Computed values

At the DFT (PBEsol) level, the band of the O-H stretch of OH bonded to Hf and Ta (one mode per cell) at the reacting site after the step Ta-O-H* + HfCl4 → Ta-O-HfCl3* + HCl (earlier: TaCl5 binds at O-H and loses Cl as HCl, then H2O replaces the grafted group's Cl with OH, releasing HCl (four times)) on hydroxylated (101) face of α-cristobalite SiO2 with 4.9 OH nm⁻² present as single silanols (simulation cell of 1.6 nm²) (remark: such values missed their lab check in r2SCAN+rVV10; the product may have lower forms) shows a harmonic wavenumber of 3697 cm-1.